Computed values

Compound & Symmetry & System & Theory & Result \\
\hline
(010)-oriented Cu$_{3}$TeS$_{2}$ surface & Imm2, orthorhombic & - & r2SCAN & surface energy 0.5 J/m2 \\
Zn$_{4}$K$_{10}$Ge$_{4}$S$_{17}$ & I$\bar{4}$m2, tetragonal & temperature: 300 & Boltzmann equation in r2SCAN & mean lattice thermal conductivity in r2SCAN at 300 K 0.40 W/(m K); lattice thermal conductivity in its worst direction at 300 K by the Boltzmann equation in r2SCAN 0.39 W/(m K); ratio of the best direction's lattice thermal conductivity to the worst's at 300 K by the Boltzmann equation in r2SCAN 1.08; mean width of the phonons, as a share of their frequency, at 300 K by the Boltzmann equation in r2SCAN 6.61 %; share of the lattice thermal conductivity that is tunnelling between modes at 300 K by the Boltzmann equation in r2SCAN 69.33 % \\
MnMgGe & Pnma, orthorhombic & - & r2SCAN & calculated band gap 0.4 eV \\
Sn$_{2}$Zn$_{3}$K$_{2}$Sb$_{6}$ & I$\bar{4}$, tetragonal & - & Boltzmann equation in r2SCAN & share of the lattice thermal conductivity that is tunnelling between modes at 300 K by the Boltzmann equation in r2SCAN 18.50 %; ratio of the best direction's lattice thermal conductivity to the worst's at 300 K by the Boltzmann equation in r2SCAN 1.22; lattice thermal conductivity in its worst direction at 300 K by the Boltzmann equation in r2SCAN 0.65 W/(m K); mean width of the phonons, as a share of their frequency, at 300 K by the Boltzmann equation in r2SCAN 3.14 %; mean lattice thermal conductivity at 300 K by the Boltzmann equation in r2SCAN 0.74 W/(m K) \\